Calculated properties

crystal & space group & functional & net magnetic moment [μB per atom] \\
\hline
BeGeAs2 & I-42d & HSE06 hybrid DFT & 0.00 \\
Bi2 La4 O10 S1 Se2 & Pc & r2SCAN meta-GGA & 0.00 \\
In2 K2 S4 Si1 & P21 & r2SCAN meta-GGA & 0.00 \\
BiScF6 & R-3 & r2SCAN meta-GGA & 0.00 \\
Hf2 Nb3 & I4/mmm & DFT (PBE) & 0.00 \\
Au1 F6 Hg2 Sb1 & P-31m & r2SCAN+rVV10 & 0.00 \\
Ni12 P7 Zn2 & R-3 & r2SCAN meta-GGA & 0.00 \\
Hg1 Na2 Sr2 & I4/mmm & DFT (PBEsol) & 0.00 \\